{"formula": "thermal ALD of Ni2Al3 on Al-terminated Ni2Al3(10-11) from Ni(dmap)2, then Al(CH3CH(CH2)CH3)3", "case": "doses: 10 Pa for 2 s then 100 Pa for 10 s, with 5 s purges, dmap: 1-dimethylamino-2-propoxide", "xc": "a mean-field microkinetic model on rev-vdW-DF2 (worse than guessing on published processes)", "remark": "this model missed its lab check; growth from the precursor alone may be false; the precursor already loosens a ligand as it lands; the model has no sink for the precursor's carbon, so any that stays limits growth; saturation is unsure, as dense layers rebuild the surface; growth, with solid C favoured; the amount may depend on the film's assumed reach; the co-reactant alone keeps depositing its own metal; not yet steady", "net growth per cycle (GPC) of Al at 400 °C [atoms/nm²]": 4.8, "net growth per cycle (GPC) of Ni at 400 °C [atoms/nm²]": 3.2}
{"formula": "bare m-HfO2(-111) surface", "case": "one impact of a neutral 50 eV Ar atom, incident at 30° from the normal, on a line that passes 0.55 Å from Hf 1.2 Å below the top and 1.68 Å from O 0.6 Å below the top, slab at 0 K", "xc": "r2SCAN+rVV10 on r2SCAN geometries", "remark": "not checked against measurements; one trajectory, not a mean", "post-impact energy of the relaxed slab and all species leaving it, kinetic energy excluded, with respect to the original slab and the isolated projectile [eV]": 3.98}
{"formula": "bare GaAs(110)", "case": "etch step *Ga + *AsH2 + HCl(g) → *Ga-Cl + AsH3(g) (HCl turning AsH2 into AsH3; once the site has reacted with 2 HCl), 1.35 nm² cell", "xc": "r2SCAN+rVV10", "vibrational zero-point correction to ΔE‡ with respect to the pre-reaction adsorption complex [eV]": -0.07, "ZPE(TS) − ZPE(separated reactants) [eV]": -0.05, "zero-point vibrational energy (ZPVE) correction to the pre-reaction adsorption energy [eV]": 0.03, "ΔZPE of reaction (isolated reactants to isolated products) [eV]": 0.00}
{"formula": "step CH4* → CH3* + H* on CH3-precovered CoAl(110) (Al/Co termination, 7.7 CH3 nm⁻²)", "case": "0.91 nm² cell", "xc": "RPBE//rev-vdW-DF2", "remark": "the program warned about an electronic state; the barrier may be too high, as the path starts above the reactants' lowest state", "reverse activation energy relative to the separately adsorbed products [eV]": 0.62}
{"formula": "antimony-doped GaAs (F-43m) with a dopant concentration of 6.9×10²⁰ atoms/cm³ (3.12% of the arsenic replaced)", "case": "periodic array of neutral dopants, at the undoped r2SCAN lattice, no spin-orbit coupling", "xc": "LAK on r2SCAN geometries", "remark": "the same calculation in HSE06 missed its lab check", "theoretical Eg(doped) − Eg(undoped), taken between host-like band edges [eV]": -0.026}
{"formula": "3-atom Co nucleus on low-cristobalite SiO2(101) covered with 4.9 NH2 per nm²", "case": "lowest form found, unreacted with the surface", "xc": "rev-vdW-DF2", "remark": "the same calculation in r2SCAN+rVV10 missed its lab check; may include a change of the surface itself; rests on an intact structure that is metastable against reacting with the surface; the surface is metastable, as it has a lower form; the flat form isn't level", "E_(N−1) + E1 − EN (adsorbed clusters and isolated adatom) [eV]": 1.22}
{"formula": "Ru", "sg": "P6_3/mmc", "case": "ordered substitutional alloy with Si occupying 1/16 of the Ru sites, neutral Ru15Si cell of symmetry P-6m2, in tension along [0001], other stresses relaxed", "xc": "r2SCAN meta-GGA", "remark": "run without spin, though a magnetic state lies lower at the highest stress", "true stress in tension at 1% strain [GPa]": 5.07, "true stress in tension at 2.5% strain [GPa]": 12.2, "true stress in tension at 5% strain [GPa]": 22.3, "true stress in tension at 7.5% strain [GPa]": 30.5, "true stress in tension at 8.8% strain [GPa]": 33.6, "true stress in tension at 10% strain [GPa]": 36.1}
{"formula": "otherwise H-covered Si(110)", "case": "band of the Si-H stretch of SiH bonded to three Si (2 modes per cell) at the reacting site after the step SnH4(g) → SnH3* + H* (at two bonded surface atoms (bare Si and bare Si)), 1.3 nm² cell", "xc": "r2SCAN+rVV10", "remark": "the product may have lower forms", "mean harmonic wavenumber weighted by IR intensity [cm^-1]": 2155, "Morse-estimated fundamental ν01 [cm^-1]": 2076, "harmonic frequency with H replaced by D [cm^-1]": 1550}
{"formula": "amorphous In-Ga-Zn-O (In:Ga:Zn = 5:1:6)", "case": "O atom (bonded to 4 In at 2.16 to 2.26 Å), defect-free, quenched sample 6", "xc": "r2SCAN meta-GGA", "remark": "such values missed their lab check; a learned potential made the glass", "¹⁷O quadrupolar coupling constant C_Q [MHz]": 1.80, "quadrupolar asymmetry parameter ηQ": 0.89}
{"formula": "single Sn interstitial in silicon-rich amorphous SiN:H with 13% H content", "case": "charge +4, mean over cells' lowest sites", "xc": "r2SCAN meta-GGA", "remark": "this method missed its lab check; the glass is a bond-switching model; charge or spin leaves the guest in some cells", "separation of the tin atom from its closest neighbor [Å]": 2.24}
{"formula": "GaN", "case": "V_N-Mn_Ga complex, charge +2, spin 3/2, about Cs symmetry, nucleus: Ga with 3 N at 1.89 Å, 3.45 Å from the atom with the most spin", "xc": "r2SCAN on HSE06 geometries", "remark": "may be spin-contaminated; the isotropic part lacks core polarization; in a test radical the isotropic part was over 25% off the all-electron value", "isotropic hyperfine parameter a(⁶⁹Ga) [MHz]": -4.52, "⁶⁹Ga anisotropic hyperfine parameter b (A∥ = a + 2b) [MHz]": -7.13}
{"formula": "Si3N4 on the polar planes of Al0.25Ga0.75N", "case": "Si atom (bonded to 3 N at 1.79 to 1.86 Å and 1 Ga at 2.47 Å; 1.6 Å from the defect's centre; 0.8 Å into the amorphous Si3N4 from the interface at the N face (000-1) of Al0.25Ga0.75N) at an N vacancy (charge -1; 0.8 Å into the Al0.25Ga0.75N from the interface at the N face (000-1) of Al0.25Ga0.75N) in a stack", "xc": "HSE06 ΔSCF", "remark": "atoms' shifts narrowly missed their lab check; one small model of the interface; the frozen core made Si's shifts 12% too large in test molecules", "Si 2p core-level shift (CLS) referenced to the same atom in the defect-free cell [eV]": -1.07}
{"formula": "reaction ScCp3(g) + SiH4(g) → ScSi(s) + 3 CpH(g) + 1/2 H2(g)", "xc": "CCSD(T) with measured sublimation enthalpies and rev-vdW-DF2's formation energy of the solid", "ΔH_298K for the reaction [eV]": 1.64}
{"formula": "atomic H adsorbed on Al/Ir-terminated IrAl(110) precovered with 2.9 CH2CHCH2 per nm²", "case": "1.02 nm² cell", "xc": "rev-vdW-DF2", "remark": "this method missed its lab check on clean surfaces", "formation energy referenced to gas-phase H2 [eV]": -0.67, "coverage-induced change in adsorption energy from the clean surface (positive if weaker) [eV]": -0.05}
{"formula": "MgZnO2:W (space group Pmc2₁) with W substituting 6.25% of Mg, [W_Mg] = 1.3×10²¹ cm⁻³", "case": "ordered alloy, periodic array of neutral dopants, at the undoped r2SCAN lattice, site symmetry m, no spin-orbit coupling", "xc": "LAK on r2SCAN geometries", "remark": "not checked against measurements; another form is close in energy, and other methods may prefer it; the conduction band edge is ill-defined", "doping-induced conduction band edge shift ΔEc for the lowest split level (majority spin) [eV]": -0.872, "share of spectral weight held by the lowest level resulting from the splitting of the majority-spin CBM [%]": 47, "doping-induced shift of the second-lowest sublevel of the split conduction band edge (majority spin) [eV]": 0.559, "second-lowest split CB-edge level spectral weight, majority spin [%]": 50}
{"formula": "Zr-doped rocksalt ZnO with Zr on 2.08% of cation sites and charge-compensating cation vacancies on 2.08%", "case": "stress-free, one quasi-random Zn46ZrO48 cell", "xc": "DFT-LDA", "remark": "the same calculation in HSE06 missed its lab check", "theoretical band gap Eg (counting any defect levels) [eV]": 1.2}